We ran RPBE//rev-vdW-DF2 on the dissociation of adsorbed BH2 into adsorbed BH and H on Ru(0001) and found that its reaction barrier measured from the adsorbed reactant is 0.12 eV.
We ran optB88-vdW//rev-vdW-DF2 on the reaction CH2CHO* → CH2CO* + H* on Mo(110) (remark: the same calculation in rev-vdW-DF2 missed its lab check) and found that its reaction barrier measured from the adsorbed reactant is 0.59 eV.